First-principles data

K interstitial in a-ZrSiO₄, charge +1, Fermi level at mid-gap, mean over cells' lowest sites by DFT (r2SCAN) (remark: not checked against measurements; a learned potential made the glass) => E_sol (ref. bulk K) -3.20 eV, solution energy relative to a free K atom -4.05 eV
Cu interstitial in a-TiO₂, charge +2, Fermi level at mid-gap, mean over cells' lowest sites by DFT (r2SCAN) (remark: not checked against measurements; a learned potential made the glass) => E_sol (ref. bulk Cu) -0.82 eV, solution energy relative to a free Cu atom -4.72 eV
titanium disilicide (#70), Mn(Ti), rich limits set by the pure elements or spontaneous vacancies, ignoring other compounds by RPBE on r²SCAN geometries (remark: not checked against measurements) => solution energy of Mn under Ti-rich conditions, relative to bulk Mn 1.08 eV, solution energy of Mn under Si-rich conditions, relative to bulk Mn -0.47 eV
tantalum carbide (TaC) (Fm3̄m), carbon-site manganese by DFT (r2SCAN) (remark: not checked against measurements) => E_sol(Mn), μ_Mn = E_bulk(Mn), μC = E(diamond) 5.44 eV
an extra Ru atom in amorphous Ni60Nb40, relaxed from the largest voids, mean over sites by RPBE on r²SCAN geometries (remark: not checked against measurements; a learned potential made the glass) => E_sol (ref. bulk Ru) 0.08 eV, solution energy at the transition state of the lowest-barrier hop (bulk Ru reference) 1.37 eV
nickel monoaluminide (#221), Zr(Al), rich limits set by the pure elements or spontaneous vacancies, ignoring other compounds by DFT (r2SCAN) (remark: not checked against measurements) => solution energy of Zr under Ni-rich conditions, relative to bulk Zr -0.12 eV, solution energy of Zr under Al-rich conditions, relative to bulk Zr 0.94 eV
hydrogenated amorphous carbon (a-C:H) with 36% H (modelled as C96H54), one Ar atom, at one cell's lowest site, centred 2.35 Å from the nearest atom of the undisturbed glass, closest contact Ar to H 2.44 Å by rev-vdW-DF2 on r²SCAN+rVV10 geometries (remark: not checked against measurements; the glass is a bond-switching model) => ΔE_sol (free gas → dissolved state, negative if exothermic) 0.34 eV
molybdenum disilicide (#139), W(Si) by RPBE on r²SCAN geometries (remark: not checked against measurements; may not be converged with the cell's size) => defect formation energy of dissolved W, chemical potentials fixed by bulk W and bulk Si 3.46 eV
SiN:H (amorphous, H content 20 at.%, model Si₄₄N₆₂H₂₆), one CO molecule, at one cell's lowest site, centred 2.91 Å from the nearest atom of the undisturbed glass, closest contact C to H 2.39 Å by r²SCAN on r²SCAN+rVV10 geometries (remark: not checked against measurements; the glass is a bond-switching model; for the intact gas, which may also react with the glass) => ΔE_sol (free gas → dissolved state, negative if exothermic) -0.17 eV
tantalum disilicide (#180), Mo(Ta), rich limits set by the pure elements or spontaneous vacancies, ignoring other compounds by PBEsol on r²SCAN geometries (remark: not checked against measurements) => solution energy of Mo under Ta-rich conditions, relative to bulk Mo 0.17 eV, solution energy of Mo under Si-rich conditions, relative to bulk Mo -1.58 eV
Ti5Si3 (P63/mcm), Mo on Ti's site, the lowest of the inequivalent sites by optB86b-vdW on r²SCAN geometries (remark: not checked against measurements) => defect formation energy of dissolved Mo, chemical potentials fixed by bulk Mo and bulk Ti 0.21 eV
amorphous hydrogenated silicon with 10 at.% hydrogen content (simulated as H₁₂Si₁₀₈), one HF molecule, at one cell's lowest site, centred 2.89 Å from the nearest atom of the undisturbed glass, closest contact H to Si 2.28 Å by PBE0-D3(BJ) on r²SCAN+rVV10 geometries (remark: not checked against measurements; a learned potential made the glass; for the intact gas, which may also react with the glass) => ΔE_sol (free gas → dissolved state, negative if exothermic) -0.16 eV
scandium trialuminide (#221), Fe(Sc) by RPBE on r²SCAN geometries (remark: not checked against measurements) => defect formation energy of dissolved Fe, chemical potentials fixed by bulk Fe and bulk Sc 2.16 eV
hydrogenated amorphous silicon carbide (SiC:H) with 42% H (modelled as Si40C44H60), one Xe atom, at one cell's lowest site, centred 2.2 Å from the nearest atom of the undisturbed glass, closest contact Xe to H 2.53 Å by rev-vdW-DF2 on r²SCAN+rVV10 geometries (remark: not checked against measurements; the glass is a bond-switching model) => ΔE_sol (free gas → dissolved state, negative if exothermic) 0.68 eV
Si₄O₅N₂ (amorphous), one Xe atom, at one cell's lowest site, centred 3.17 Å from the nearest atom of the undisturbed glass, closest contact Xe to O 3.25 Å by rev-vdW-DF2 on r²SCAN+rVV10 geometries (remark: not checked against measurements; a learned potential made the glass) => ΔE_sol (free gas → dissolved state, negative if exothermic) -0.11 eV
copper (#225), Bᵢ, most stable site, B next to 6 Cu, B taken from B2H6 with release of H2 by DFT (r2SCAN) (remark: this method missed its lab check on heats of solution) => solution energy E_sol excluding zero-point energy 1.82 eV, solution energy E_sol including zero-point energy 1.49 eV
one excess Y atom in hydrogenated a-SiN at 20 at.% H, charge +1, Fermi level at mid-gap, mean over cells' lowest sites by DD-PBE0 on r²SCAN geometries (remark: not checked against measurements; the glass is a bond-switching model) => solution energy relative to a free Y atom -6.20 eV
nickel monosilicide (#62), Cu(Si), rich limits set by the pure elements or spontaneous vacancies, ignoring other compounds by PBEsol on r²SCAN geometries (remark: not checked against measurements) => solution energy of Cu under Ni-rich conditions, relative to bulk Cu 0.10 eV, solution energy of Cu under Si-rich conditions, relative to bulk Cu 1.28 eV
Ta4N5 (I4/m), Co on N's site, the lowest of the inequivalent sites by PBEsol on r²SCAN geometries (remark: not checked against measurements) => dissolution energy of Co with bulk Co and N₂ as reference states 3.32 eV
platinum dialuminide (#225), one Cl atom captured by the Pt monovacancy, Cl next to 8 Al, including the vacancy's formation, Cl taken from HCl with release of H2, removed Pt referred to the pure element by RPBE on rescaled r²SCAN geometries (remark: not checked against measurements) => solution energy E_sol excluding zero-point energy 3.19 eV, solution energy E_sol with r²SCAN ZPE 3.16 eV
copper dialuminide (#140), Sn(Al), rich limits set by the pure elements or spontaneous vacancies, ignoring other compounds by DFT (r2SCAN) (remark: not checked against measurements) => solution energy of Sn under Cu-rich conditions, relative to bulk Sn 0.46 eV, solution energy of Sn under Al-rich conditions, relative to bulk Sn 0.70 eV
Ge interstitial in a-InGaZnO₄, charge +4, Fermi level at mid-gap, mean over cells' lowest sites by r²SCAN+rVV10 on r²SCAN geometries (remark: not checked against measurements; a learned potential made the glass) => E_sol (ref. bulk Ge) -3.96 eV, solution energy relative to a free Ge atom -8.02 eV
Sb interstitial in a-Al₂O₃, charge +1, Fermi level at mid-gap, mean over cells' lowest sites by r²SCAN+rVV10 on r²SCAN geometries (remark: not checked against measurements; a learned potential made the glass) => E_sol (ref. bulk Sb) 2.55 eV, solution energy relative to a free Sb atom -0.24 eV
Al interstitial in a-MgAl₂O₄, charge +3, Fermi level at mid-gap, mean over cells' lowest sites by PBEsol on r²SCAN geometries (remark: not checked against measurements; a learned potential made the glass) => E_sol (ref. bulk Al) -1.80 eV, solution energy relative to a free Al atom -5.61 eV